Computed values

DFT-PBE run on normal spinel Mg₂SnO₄ finished: highest zone-centre vibration of the computed cell = 678.0 cm⁻¹
HSEsol run on BaPbTiSnO₆ (#216) finished: calculated band gap = 4.22 eV